compound, theory, remark, nearest-neighbour Cr–Se distance in charge state +1 [Å], Bader charge of the Cr atom in charge state +1 [e], nearest-neighbour H–Se distance in charge state +1 [Å], height of hydrogen above the surface atomic plane of the 2D layer (charge state +1) [Å], Bader charge of the H atom in charge state +1 [e], nearest-neighbour Cr–Se distance in charge state 0 [Å]
substitutional Cr on the Mo site with an adjacent H adatom in freestanding single-layer 2H-MoSe₂, HSE06 hybrid DFT, "the same atoms are lower as another defect; such sites, shapes and spins missed their lab check", 2.43, 1.07, 1.48, 1.28, -0.01, 2.42